compound	symmetry	system	functional	remark	result
Al2 La1	Fd-3m, No. 227	0.2 at.% excess La	PBEsol + transition-state theory with r²SCAN vibrations	the same calculation in r2SCAN missed its lab check on diffusion in compounds; a lower path may exist	activation energy for net-transport (not tracer) diffusion of Al at 300 °C 1.69 eV; log₁₀(D / cm² s⁻¹) for net Al transport at 100 °C (non-tracer) -25.8; log₁₀(D / cm² s⁻¹) for net Al transport at 300 °C (non-tracer) -17.8; log₁₀(D / cm² s⁻¹) for net Al transport at 400 °C (non-tracer) -15.6
gallium zinc oxide (amorphous, 1 Ga per 1 Zn)	-	Ga atom (bonded to 4 O; 3.90 Å from the defect) at an O vacancy (charge +2; the missing O was bonded to 2 Ga and 1 Zn; nearest metals Zn at 2.7 Å, Ga at 2.7 Å, Ga at 3.1 Å, Zn at 3.7 Å and Ga at 3.8 Å)	HSE06 on r²SCAN geometries	such values missed their lab check; a learned potential made the glass	⁷¹Ga QCC (C_Q) 10.2 MHz
Al2SiO5 in the amorphous state	-	reaction Si-O + HF → Si-F + H-O of one molecule with one Si-O bond, lowest found in a search over such bonds	rev-vdW-DF2 on r²SCAN+rVV10 geometries	the same calculation in r2SCAN+rVV10 missed its lab check on reaction energies; a learned potential made the glass; the search is unsure in glasses with a metal	product-state energy with the free molecule plus empty glass as the zero of energy (negative = more stable) -0.97 eV
InN	P63mc	basal 90° Shockley partial, Burgers vector 1/3⟨1-100⟩, line along ⟨11-20⟩, glide plane (0001), core structure: glide set, with the double-period reconstruction, dipole array with cores 17 Å apart	HSE06 on r²SCAN geometries	not checked against measurements; the cell has little or no gap, so it may not be converged	total energy per unit length of dislocation line, E_core + Eel + ESF, In/N core average 0.920 eV/Å
polar orthorhombic (Pca21) ZrO2 with Ba on 9.38% of the cation sites and compensating vacancies on 4.69% of the O sites	-	stress-free, one quasi-random Zr29Ba3O61 cell, single domain, axis 1 the long one and 3 along the polarization as counted from fluorite	DFT (LDA)	not checked against measurements; the polar phase is strongly distorted	elastic stiffness coefficient c11 (Voigt notation) 284 GPa; elastic stiffness coefficient c22 (Voigt notation) 313 GPa; elastic stiffness coefficient c33 (Voigt notation) 333 GPa; elastic stiffness coefficient c23 (Voigt notation) 114 GPa; elastic stiffness coefficient c13 (Voigt notation) 111 GPa; elastic stiffness coefficient c12 (Voigt notation) 117 GPa
amorphous In-Ga-Zn-O (In:Ga:Zn = 2:1:1)	-	O atom (bonded to 3 In and 1 Zn at 2.07 to 2.35 Å), defect-free, quenched sample 5	r²SCAN with semicore states	such values missed their lab check; a learned potential made the glass	¹⁷O QCC (C_Q) -2.79 MHz
amorphous Re2Al	-	melt-quenched	LDA on PBEsol geometries	not fully relaxed; a learned potential made the glass	DOS(EF) 0.64 states/(eV atom); energy above the I4/mmm crystal 0.332 eV/atom
amorphous In-Ga oxide (In:Ga = 1:1)	-	hydroxyl's O at interstitial H (charge -1; with two electrons trapped on metals)	LAK ΔSCF on r²SCAN geometries	a learned potential made the glass; without the cell's charged background, about 0.2 eV higher per unit of positive charge; some sites may ionize in a larger cell; some sites aren't minima in HSE06; most sites include a lasting rearrangement of the glass; most sites are probably less stable than at charge +1	O 1s core-level binding energy shift relative to the O average in the defect-free film, averaged over the 3 sites bonded to 1 In and 2 Ga 1.28 eV
Si0.5Ge0.5(100), with OH on each dimer's Si and H on its Ge, on alternate sides of the row	-	band of the Si-O stretch of OH bonded to Si (mixed with the bend of OH bonded to Si; motion of the slab's own bonds; the lower in wavenumber of 2 such; 4 modes per cell), 1.2 nm² cell	DFT-PBEsol	not checked against measurements; one random arrangement of the alloy; rough, from few k-points	infrared band strength per cell, summed over the two in-plane axes 560 km/mol
aqueous [Co(C2H3O2)2(H2O)4]	-	octahedral, quartet, ligand bound by 2 carboxyl O; ligand, in any protonation state: acetate	ωB97M-V/SMD//B3LYP-D4 with no outer waters	-	WBI_min(Co–O_carboxyl) 0.19; highest Wiberg bond index for coordination of the ligand's carboxyl oxygen to cobalt 0.20; lowest Wiberg index between cobalt and an aqua ligand 0.14; largest Wiberg index between cobalt and any aqua ligand 0.16
Rh(CO)2 adsorbed on Rh(111)	-	-	optB88-vdW//rev-vdW-DF2	the same calculation in rev-vdW-DF2 missed its lab check	formation energy w.r.t. Rh(s) + CH4(g) + H2O(g) + H2(g) 2.41 eV
RuCp2 adsorbed on hydroxylated β-Ga2O3(010), with 5.8 terminal OH and 5.8 bridging OH per nm²	-	coverage 0.73 per nm², intact	rev-vdW-DF2//r²SCAN+rVV10	not checked against measurements	Ead (negative values indicate attraction to the surface) -0.71 eV
pristine Pt(111)	-	one impact of a neutral 6.8 eV Xe atom, incident at 45° from the normal, on a line that passes 1.34 Å from Pt at the top and 1.03 Å from Pt at the top, slab at 0 K	r²SCAN molecular dynamics	not checked against measurements; one trajectory, not a mean	final translational energy E_f of scattered Xe 3.48 eV; Xe energy retention on reflection 51.1 %; angle of reflection θr of Xe relative to the normal 51 deg; Xe scattering angle on reflection (0 = undeflected) 85 deg
CsCl-type RhAl(110) / NaCl-type TiN(111) (7 atomic planes, N-terminated) / CsCl-type RhAl(110) junction	-	listed from the bottom up, matched at 6:10:6 surface cells, strained by up to 1.7%, each crystal's close-packed rows turned from the last one's by 19° then 19°	r²SCAN + Landauer transport	this method missed its lab check on sharp joins of pure metals; an idealized interface	areal resistance 5.57 fΩ m²; mean probability of electron backscattering at the interface 69.3 %; Landauer G/A 0.1245 ×10¹⁵ S/m²
4H-SiC	P6_3mc, No. 186	complex formed by an oxygen atom occupying a carbon lattice site and interstitial hydrogen (O(C)–H(i)), 4H polytype, charge -1, C1 symmetry	PBEsol at r²SCAN's lattice	-	average distance between the defect H atom and 2 neighboring Si atoms 1.657 angstrom; smallest bond length r(O–Si) at the defect centre 1.648 angstrom
O-site vacancy in 1:1 In:Zn amorphous oxide (cation atomic ratio)	-	mean over O sites bonded to 1 In + 2 Zn	DFT-r2SCAN	a learned potential made the glass; not checked against measurements	relative site energy versus the average O site (q = +2) -0.05 eV